Experimentally, Te (A8, P3121) has a work function of 4.76 eV (photoelectric).
Q: What does revTPSS give for the (10-11) surface of trigonal Te in P3121 (8.4 Å film)?
A: The workfunction is 5.32 eV.

Q: What does DFT (PBE) give for the (100) surface of CoB in Pnma (10.3 Å film)?
A: The workfunction is 4.31 eV.

Task: estimate the DFT-LDA result for a (110) slab of Cu (~10 Å thick, outermost Cu replaced by Rh).
Answer: workfunction 4.96 eV

Q: What does DFT (PBEsol) give for the PtIrGeSi (100) surface in Pmn2₁, #31 (5.4 Å thin film)?
A: The workfunction is 4.87 eV.